Within HSE06 ΔSCF on r²SCAN+rVV10 geometries, a C atom (bonded to 2 O, and to O and Hf of the surface) of intact adsorbed CO2 on surface-hydroxylated m-HfO2(-111) (2.3 OH_t and 2.3 OH_br per nm²) (adsorbate coverage of 0.76 per nm²) (remark: not checked against measurements; at best metastable, as a reacted form is lower; less sure, as electrons probably drifted into a level that the hole pulls down) is found to have a carbon 1s core-electron binding energy shift (ΔCEBE) from C bonded to 2 O in gaseous CO2 of -2.80 eV.

the abstraction reaction MoO2Cl2 + SiCl3 → MoO2Cl + SiCl4 in the gas phase was studied in transition-state theory with Eckart tunneling on CCSD(T)//ωB97X-D3(BJ) (remark: not checked against measurements; overstated, as the saddle lies below the reactants; its basis overbinds saddles with such heavy atoms, so the barrier is probably too low), where its log10 of the high-pressure-limit rate constant (cm³ molecule⁻¹ s⁻¹) at 100 °C equals -15.4, its log10 of the high-pressure-limit rate constant (cm³ molecule⁻¹ s⁻¹) at 200 °C equals -15.4, its log10 of the high-pressure-limit rate constant (cm³ molecule⁻¹ s⁻¹) at 300 °C equals -15.4 and its log10 of the high-pressure-limit rate constant (cm³ molecule⁻¹ s⁻¹) at 400 °C equals -15.4.

Within ωB97M-V//ωB97X-D3(BJ), the gas-phase dissociation Ta(SiCl3)Cl4⁺ (rearranged) → Ta(SiCl3)Cl3 + Cl⁺ (remark: not checked against measurements) is found to have a fragmentation energy at 0 K of 8.55 eV.

Within rev-vdW-DF2//r²SCAN+rVV10, an inhibitor layer of aniline (bound by aniline → C6H6N* + ½ H2) on TiN(100) (clean surface) (in-plane cell area 1.78 nm²) (remark: r2SCAN+rVV10 missed its lab check on layers' densities and losses; its electronic state is in doubt) is found to have a ΔE_rxn per added molecule, 0 → 0.6 nm⁻² of -0.99 eV, a ΔE_rxn per added molecule, 0.6 → 1.1 nm⁻² of -1.03 eV, a ΔE_rxn per added molecule, 1.1 → 1.7 nm⁻² of -1.08 eV, a ΔE_rxn per added molecule, 1.7 → 2.2 nm⁻² of -1.09 eV, a ΔE_rxn per added molecule, 2.2 → 2.8 nm⁻² of -0.98 eV and a ΔE_rxn per added molecule, 2.8 → 3.4 nm⁻² of -1.03 eV.

Pca2₁ Hf0.5Zr0.5O2 with 6.25% Ce on the cation sites ((001) film, -3% epitaxial strain, one Hf15Zr15Ce2O64 SQS supercell) was studied in DFT (LDA) (remark: not checked against measurements), where its mean static dielectric constant at fixed strain equals 22.4, its clamped out-of-plane dielectric constant of the film (static) equals 24.5, its mean optical dielectric constant equals 5.52, its static dielectric constant for E ∥ a (long axis), clamped cell equals 19.4, its static dielectric constant along b at fixed strain equals 23.4 and its static relative permittivity εr along the polar c-axis at constant strain equals 24.5.

Within RPBE on rescaled PBEsol geometries, cleavage through a sheet of Ga on Co sites in the (0001) plane of Co (space group P63/mmc) (4.78 Ga per nm² or 1 per 4 primitive cells of the plane, neutral cell, cut between atomic planes 1.98 Å apart) (remark: not checked against measurements) is found to have a rigid ΔW_sep per Ga atom (doped minus pure crystal) of -0.81 eV, a maximum traction under rigid separation (estimated at the PBEsol peak-traction opening) of 25.3 GPa and a relative change in maximum cleavage stress compared with the pristine crystal, estimated at the PBEsol peak-stress separation of -12.5 %.

Within HSE06 (partly with r²SCAN force constants) + T-matrix and Boltzmann transport, the Mg_Ga defect in gallium nitride (direction-averaged, q = -1, n_def = 1e20 cm⁻³, carrier-phonon scattering not included) (remark: the same calculation in r2SCAN missed its lab check on dopants that give free carriers) is found to have a κ_lat at 300 K with the defects modeled as pure mass disorder of 178 W/mK.

Within LAK on r²SCAN geometries, a Zn atom (bonded to 4 O; 2.37 Å from the defect) at interstitial H (charge -1; as a hydroxyl; nearest metals Zn at 2.4 Å, Zn at 2.6 Å, Ga at 2.7 Å, In at 2.8 Å and In at 2.8 Å) in amorphous 4:2:3 indium-gallium-zinc oxide (remark: such values missed their lab check; a learned potential made the glass; metals trap two of the electrons, and in HSE06 such forms are almost never as stable as charge +1) is found to have a nuclear quadrupole coupling constant C_Q of ⁶⁷Zn of 26.2 MHz.